Computed values

[HSE06] Zn3SeTe2 in Cc: calculated smallest direct gap = 2.077 eV
[r2SCAN] Pb3SnS2Se2 in C2/m: volume = 27.5 Å³ per atom
[PBEsol] Ta8Nb in I4/mmm, neutral Nb-on-Ta antisite (next to 8 Ta), 27-atom cell: density of states within about 0.4 eV of the Fermi level = 1.318 states/eV per atom
[PBEsol] GaIrYLa in Amm2: bulk modulus = 83 GPa
[r2SCAN] Ti3Zn2O, (001) film, about 8 Å thick (on the ordered crystal's own axes), with Cr for the outermost Ti: density of states within about 0.2 eV of the Fermi level = 0.628 states/eV per atom, spin polarisation near the Fermi level = 2.17 %, largest spin moment on one atom = 3.863 μB
[r2SCAN] (010) Zn5Pd6Hf surface in Cmmm, 12.0 Å thick film (remark: doubtful): density of states within about 0.2 eV of the Fermi level = 0.531 states/eV per atom
[r2SCAN] Zn2Rh3Lu3Mg in Amm2: density of states within about 0.4 eV of the Fermi level = 0.474 states/eV per atom
[PBEsol] (001) Ni5Ru surface in Pmmn, 10.0 Å thick film: surface energy = 2.94 J/m²
[PBEsol+DMFT] V2MnBaK2O8 in P-3m1: largest lasting moment of a d shell in the paramagnet = 4.799 μB, largest instantaneous moment of a d shell = 4.821 μB
[PBEsol] Al8Zr3Y in R3m, neutral Al vacancy (site 4 of 4), 36-atom supercell, elemental reference states: defect formation energy = 2.12 eV
[r2SCAN] HfBa4O6 in R-3c, Ta-on-Hf substitution, 1 out of 4: net spin moment of the cell = 0.967 μB, largest spin moment on one atom = 0.080 μB
[HSE06] La4AsTe3 in Cmmm, Cl substituting for Te (site 2 of 2), 1 in 12 (remark: doubtful: it includes the strain energy of another functional's geometry): substitution energy = 0.40 eV
[HSE06] Mg5CaAs4 in P-3m1: energy of formation = -0.90 eV per atom
[PBEsol] Bi2In3Ba in C2/m (remark: without LO-TO splitting): top optical phonon = 137 cm⁻¹
[optB88-vdW] ordered SnS0.75SeTe0.25 in R3m, neutral S vacancy, 24-atom supercell: calculated gap between filled and empty levels = 0.000 eV
[r2SCAN] Ga6CuSr in P4/mmm, neutral O at an interstitial site, 32-atom supercell: largest shift of a host atom = 0.367 Å